| Formula | Space group | Functional | Remark | Calculated smallest vertical gap relative to the band gap E<sub>g</sub>, both from DD-RSH-CAM [eV] |
|---|---|---|---|---|
| PbSrTeO<sub>6</sub> | No. 149 | DD-RSH-CAM with spin-orbit coupling | - | 0.10 |
| MgCl<sub>2</sub>O<sub>8</sub> | No. 14 | DD-RSH-CAM | - | 0.04 |
| AlCdSbS | No. 160 | DD-RSH-CAM with spin-orbit coupling | - | 0.00 |
| WSn<sub>3</sub>O<sub>6</sub> | No. 146 | DD-RSH-CAM with spin-orbit coupling | - | 0.12 |
| YVO4 | I41/amd | DD-RSH-CAM with spin-orbit coupling | - | 0.00 |
| PbGeO<sub>3</sub> | No. 148 | DD-RSH-CAM with spin-orbit coupling | - | 0.30 |
| Ti<sub>3</sub>Y<sub>4</sub>O<sub>12</sub> | No. 2 | DD-RSH-CAM with spin-orbit coupling | - | 0.10 |
| Al<sub>4</sub>CO<sub>4</sub> | No. 36 | DD-RSH-CAM | - | 0.12 |
| ScHo<sub>3</sub>O<sub>6</sub> | No. 148 | DD-RSH-CAM | 4f levels left out | 0.01 |
| Ca3Al3NbSi2O14 | P321 | DD-RSH-CAM with spin-orbit coupling | - | 0.12 |
| Al<sub>2</sub>Ge<sub>4</sub>O<sub>12</sub> | No. 2 | DD-RSH-CAM with spin-orbit coupling | - | 0.00 |
| AlZnON | No. 156 | DD-RSH-CAM with spin-orbit coupling | - | 0.00 |